ordered Mg₀.₅Cd₀.₅F₂ (space group Cmc2₁) by r2SCAN meta-GGA → ρ_calc 4.82 g/cm3, signed distance to the hull of all other phases (positive above) 79 meV per atom, atomization energy per atom 4.14 eV per atom
CuAs₂ (space group Pa3̄) by r2SCAN meta-GGA → ρ_calc 6.81 g/cm3, signed distance to the hull of all other phases (positive above) 98 meV per atom, atomization energy per atom 3.12 eV per atom, density of states at the Fermi energy 0.42 per eV per atom; vs expt.: CuAs2 (paxite, P21/c): density = 5.97 g/cm³ (calculated from X-ray cell)
Ni8Ga9 (space group P-3m1) by r2SCAN meta-GGA → net spin moment 0.0 μ_B/atom
Ba₅CaC₁₂O₁₂N₁₂ (space group R3̄) by r2SCAN+rVV10 → theoretical band gap 5.0 eV
CdGeP₂ chalcopyrite by r2SCAN meta-GGA → ρ_calc 4.57 g/cm3, signed distance to the hull of all other phases (positive above) -18 meV per atom, atomization energy per atom 3.10 eV per atom; vs expt.: density = 4.48 g/cm³ (chalcopyrite)
Sr₂MgWO₆ (space group I4/m) by HSE06 hybrid DFT → volume 12 Å3/atom
AgSn₄Te₄I (space group I4/m), temperature: 600 by PET-OMAD, anharmonic (SCPH), on a structure that the potential relaxed and DFT didn't → static frequency of the softest supercell mode at 600 K from SCPH with an MLIP 17 cm^-1, SCPH static frequency of the lowest cell-doubling phonon at 600 K with an MLIP 22 cm^-1, static frequency of the lowest-lying zone-centre optic mode at 600 K by SCPH with a machine-learning interatomic potential 27 cm^-1, static ω(Γ) of the lowest optical mode, if IR-active, at T = 600 K (SCPH, MLIP) 27 cm^-1, degree of anharmonicity σ at 600 K from SCPH with a machine-learning potential 0.51, SCPH atomic volume at 600 K using a machine learning interatomic potential 31.49 Å3/atom
LiCaAuSn (space group F-43m) by DFT (PBEsol) → ρ_calc 7.58 g/cm3, density of states at the Fermi energy 0.12 per eV per atom
Y3InBr3 (space group Pm-3m), element: Y by PBEsol, harmonic → lowest Γ-point optical phonon frequency (PBEsol, negative if imaginary) 51 cm^-1, highest Γ-point phonon frequency without LO-TO splitting (PBEsol) 208 cm^-1, lowest phonon frequency at cell-doubling q-points (PBEsol, negative if imaginary) 38 cm^-1, most negative phonon frequency (PBEsol, 0 if no imaginary modes) 0 cm^-1, highest phonon frequency calculated with PBEsol 217 cm^-1, average phonon frequency (PBEsol) 115 cm^-1
Ca₂Pt₂Cd (space group Immm) by r2SCAN meta-GGA → lowest principal value of ρ_e-ph at room temperature from the r2SCAN functional 8.78 μΩ·cm, resistivity anisotropy ρ_max/ρ_min (r2SCAN) 1.63, ρ_ph(77 K) from Ziman's formula with r2SCAN 2.14 μΩ·cm, temperature coefficient of the phonon-limited resistivity at room temperature in r2SCAN 0.347 % per K, electron transport lifetime τ_tr at room temperature (Drude model, r2SCAN) 17.5 fs, unscreened plasma frequency ω_p from the r²SCAN functional 5.09 eV
HgSiO₂ (space group Fd3̄m) by r2SCAN meta-GGA → theoretical band gap 1.7 eV
RbSn₂IBr₄ (space group I4/mcm) by r2SCAN+rVV10 (remark: or more) → heaviest principal electron mass 50 m₀
PdTh2Te6 (space group Pm) by r2SCAN+rVV10 → ρ_calc 7.81 g/cm3, atomization energy per atom 4.58 eV per atom, density of states at the Fermi energy 0.348 per eV per atom
Rb₃MoO₄F (space group R3m), temperature: 200 by Boltzmann equation in PET-MAD, on a structure that the potential relaxed and DFT didn't → average κ_L at 200 K (MLIP, BTE) 0.93 W/m·K, maximum directional lattice thermal conductivity κ_lat at T = 200 K (BTE with MLIP force constants) 0.98 W/m·K, lattice thermal conductivity along the least conductive direction at 200 K (BTE, machine-learned potential) 0.83 W/m·K, κ_L anisotropy (max/min) at 200 K from the phonon BTE with an ML potential 1.19, mean lattice contribution to the thermal conductivity at 200 K with all elements monoisotopic (Boltzmann equation, machine-learnt potential) 0.94 W/m·K, average fractional linewidth Γ/ω at T = 200 K from the phonon BTE with an ML potential 7.4 %
InSb₂Se₄Br (space group P3m1) by r2SCAN+rVV10 → electron DOS mass 0.21 m₀, minimum directional electron effective mass 0.14 m₀, heaviest principal electron mass 0.65 m₀, vertical energy gap from the conduction band edge to the next band up 0.89 eV, density of states effective mass of holes m_dh 1.61 m₀, lowest hole effective mass in any crystal direction 0.45 m₀
MgRh₂Ga (space group Fm3̄m) by DFT (PBEsol) → electron-phonon resistivity at room temperature along the direction of highest conductivity 3.56 μΩ·cm, maximum-to-minimum directional resistivity ratio 1.00, electrical resistivity of a square nanowire 8 nm wide at room temperature 17.9 μΩ·cm